DFT results

rev-vdW-DF2 predicts that La₂YRh₃C₆ in C2 (remark: doubtful: it includes the strain energy of another functional's geometry) has an E_form of -0.34 eV atom⁻¹.